According to PBEsol, LiLuTe₂ (space group No. 166) (remark: without LO-TO splitting) has a highest optical phonon frequency at Γ of 220 cm-1. At the PET-MAD-S 1.6 (machine-learned potential) level, SrAg₂SbAs (space group No. 129) (remark: without LO-TO splitting) shows a highest optical phonon frequency at Γ of 176 cm-1. At the PET-OMAD-S (machine-learned potential) level, Y₄RuIr₂ (space group No. 166) (remark: without LO-TO splitting) shows a highest optical phonon frequency at Γ of 186 cm-1. According to MACE-MPA-0 (machine-learned potential), MgPtIn₄ (space group No. 140) (remark: without LO-TO splitting) has a highest optical phonon frequency at Γ of 261 cm-1. According to PET-MAD-S 1.6 (machine-learned potential), AgSn5Sb4 (space group I4/mmm) (remark: without LO-TO splitting) has a highest optical phonon frequency at Γ of 134 cm-1. According to PET-OMat-S (machine-learned potential), TaCoAl2 (space group P4/mmm) (remark: without LO-TO splitting) has a highest optical phonon frequency at Γ of 375 cm-1. According to rVV10, Ga₆Te₅Se (space group No. 8) (remark: without LO-TO splitting) has a highest optical phonon frequency at Γ of 266 cm-1. According to PET-OMat-S (machine-learned potential), Mg₈In₃ (space group No. 12) (remark: without LO-TO splitting) has a highest optical phonon frequency at Γ of 223 cm-1. According to PBEsol, VNi₃ (space group No. 194) (remark: without LO-TO splitting) has a highest optical phonon frequency at Γ of 307 cm-1. According to SevenNet-0 (machine-learned potential), PtAuGa₂ (space group No. 26) (remark: doubtful: it relaxed to a cell whose proportions differ from the given one's by over 8%; without LO-TO splitting) has a highest optical phonon frequency at Γ of 182 cm-1. According to PBEsol, In5Sn2 (space group C2/m) (remark: without LO-TO splitting) has a highest optical phonon frequency at Γ of 103 cm-1. At the PBEsol level, Hf₆In₂S (space group No. 225) (remark: without LO-TO splitting) shows a highest optical phonon frequency at Γ of 405 cm-1.